Computed values

ZnIn$_2$SnSb$_4$ (I-42m), (100) surface plane, 16.0 Å thick by MS0 → ionisation energy 4.96 eV
Li$_2$TlAsS$_4$ (I-42m), (100) surface plane, 13.2 Å thick by DFT-HSE06 → ionisation energy 6.49 eV
CaBiO$_2$I (I4mm), (100) surface plane, 8.0 Å thick by r2SCAN+D3(BJ) → ionisation energy 5.50 eV
Ca$_2$PtO$_4$ (Pbam), (100) surface plane, 5.7 Å thick by DFT-r2SCAN → ionisation energy 4.09 eV
BaOsF$_6$ (R-3m), (11-20) surface plane, 7.5 Å thick by DFT-HSE06 → ionisation energy 6.60 eV
InMnF$_3$ (Ama2), (100) surface plane, 8.1 Å thick by HISS (remark: not the ground state) → ionisation energy 6.06 eV
SrAl2Ge2O8 (P-3), (10-11) surface, 11.9 Å film by DFT-HSE06 → ionisation energy 6.99 eV
CaMnF$_6$ (C2/m), (100) surface plane, 11.7 Å thick by DFT-HSE06 → ionisation energy 10.56 eV
Zn$_3$Se$_2$Te (I-4m2), (100) surface plane, 6.1 Å thick by DFT-PBEsol → ionisation energy 5.32 eV
MgPbSe$_2$ (R3m), (11-20) surface plane, 12.0 Å thick by sX-LDA → ionisation energy 5.20 eV
RbNbCl$_6$ (R-3m), (11-20) surface plane, 19.2 Å thick by DFT-PBEsol (remark: doubtful: this method may have relaxed the cell to another structure than the given one) → ionisation energy 7.32 eV
CdHg$_2$SeTe$_2$ (Cmc2$_1$), (100) surface plane, 6.7 Å thick by HISS+SOC → ionisation energy 6.04 eV
MgCd$_2$Se$_3$ (Imm2), (010) surface plane, 12.8 Å thick by DFT-r2SCAN → ionisation energy 6.29 eV
AgCuF$_3$ (Pnma), (001) surface plane, 8.3 Å thick by DFT-r2SCAN (remark: doubtful) → ionisation energy 6.52 eV
TiRuO3 (P21/m), (110) surface, 10.8 Å film by rev-vdW-DF2 → ionisation energy 5.09 eV
SnGeBi$_4$Te$_8$ (Cm), freestanding sheet, 1L by HSE06@PBE (remark: doubtful) → ionisation energy 5.28 eV
Hf$_2$Ti$_2$SnS$_{10}$ (C2/m), freestanding sheet, 2 layers thick by HSE06+D3(BJ) → ionisation energy 6.91 eV
scheelite SrWO4 (I41/a), (101) surface, 4.9 Å film by HLE16 → ionisation energy 8.50 eV
Ga3SeS2 (Cm), sheet, 1 layer by TM (remark: doubtful) → ionisation energy 5.98 eV
CuIrS$_2$ (P2/m), (100) surface plane, 5.9 Å thick by DFT-r2SCAN → ionisation energy 4.30 eV
K2PdS2 (Immm), (100) surface, 7.2 Å film by DFT (LDA) → ionisation energy 3.35 eV
KRhSe$_2$ (R3m), (11-20) surface plane, 9.6 Å thick by r2SCAN+D3(BJ) → ionisation energy 3.68 eV
AuGaSe2 (Pna21), (010) surface, 4.3 Å film by DFT-HSE06 → ionisation energy 6.47 eV
PbSnTe2 (R3m), (11-20) surface, 8.8 Å film by MS2 → ionisation energy 4.67 eV
FrLiMgTe$_2$ (I-4m2), (100) surface plane, 11.5 Å thick by DFT-r2SCAN (remark: doubtful: the cells may differ in a second way, such as a distortion that only some of them made, so their differences needn't come from the stated change) → ionisation energy 4.56 eV
K$_2$MgSnTe$_4$ (I-42m), (100) surface plane, 12.8 Å thick by PBEsol+D3(BJ) → ionisation energy 5.50 eV
Sb4SSeTe4, sheet by revTPSS (remark: doubtful) → ionisation energy 4.90 eV
KLi$_2$SbSe$_4$ (I-42m), (100) surface plane, 10.5 Å thick by HSE12 → ionisation energy 6.64 eV
ZnBi2O6 (P-31m), (11-20) surface, 8.2 Å film by DFT-r2SCAN → ionisation energy 7.99 eV
AcPtI, freestanding sheet by DFT-HSE06 → ionisation energy 4.96 eV
K$_2$TlPO$_4$ (Imm2), (100) surface plane, 8.5 Å thick by r2SCAN+D4 → ionisation energy 5.39 eV
NaAuC$_2$ (P4/mmm), (110) surface plane, 7.9 Å thick by DFT-PBEsol → ionisation energy 5.40 eV